Computed values

With rev-vdW-DF2, we obtain for HfC2 in P6/mmm a cell volume per atom of 10 Å^3/atom. Calculations on Ga$_{5}$N$_{3}$As$_{2}$ in #160 (external pressure of 2.5 GPa) with MACE-MPA-0 (machine-learned potential) yield a cell volume per atom of 15 Å^3/atom.